First-principles data

Crystal  Space group  Method  Result
orthorhombic CdSiN2  #33  r²SCAN  average atomic basin volume of cadmium from Bader analysis 15.3 Å³; average atomic basin volume of silicon from Bader analysis 3.2 Å³; average atomic basin volume of nitrogen from Bader analysis 14.4 Å³
trigonal Hf2S  #164  r²SCAN  minimum hafnium–sulfur bond distance d_min 2.59 Å
Mn5O8  C2/m  r2SCAN+U  average atomic basin volume of manganese from Bader analysis 8.2 Å³; average atomic basin volume of oxygen from Bader analysis 11.9 Å³
monoclinic Ho3ONSe2  #12  r²SCAN  minimum holmium–nitrogen bond distance d_min 2.15 Å; minimum holmium–oxygen bond distance d_min 2.25 Å; minimum holmium–selenium bond distance d_min 2.81 Å
monoclinic Cs3PuO4(OH)2·H2O  #14  r2SCAN+U  volume magnetization μ0M 0.047 T
monoclinic C4H14Br2N2  #14  r2SCAN+rVV10  C11 19.0 GPa; C12 10.8 GPa; C13 11.6 GPa; C22 25.8 GPa; C23 16.5 GPa; C33 28.6 GPa
cubic UPb3  #221  r²SCAN  total magnetic moment per atom 0.00 μ_B/atom
orthorhombic Fe5Rh  #65  r²SCAN  C44 117 GPa; C55 89.4 GPa; C66 49.8 GPa
NaTlMnCl4  P21/m  r2SCAN+U+rVV10  Vzz(Na) -0.53 ×10²¹ V/m²; (Vxx − Vyy)/Vzz at the Na site 0.43; magnitude of e²qQ/h at the Na site 1.34 MHz; frequency of the uppermost Na NQR line 0.690 MHz; Vzz(Tl) -7.49 ×10²¹ V/m²; (Vxx − Vyy)/Vzz at the Tl site 0.47
monoclinic Ti2PdAu6  #12  r²SCAN  avg. Bader charge (Ti) 1.52 e; avg. Bader charge (Pd) -0.31 e; avg. Bader charge (Au) -0.45 e
monoclinic NiCu3  #12  r²SCAN  cell volume per atom 11.1 Å^3/atom
chenite Pb4Cu(SO4)2(OH)6  -  r2SCAN+U  avg. Bader charge (Pb) 1.48 e; avg. Bader charge (Cu) 1.27 e; avg. Bader charge (H) 0.60 e; avg. Bader charge (S) 4.04 e; avg. Bader charge (O) -1.35 e